| formula | case | functional | remark | minimum H(molecule)–Ge(surface) distance [angstrom] |
|---|---|---|---|---|
| Si0.5Ge0.5(100)-(2×1) with the dangling bond of each dimer atom saturated by one H | B2H6 adsorbed, 1.22 nm² cell | r2SCAN+rVV10 | one random arrangement of the alloy | 3.23 |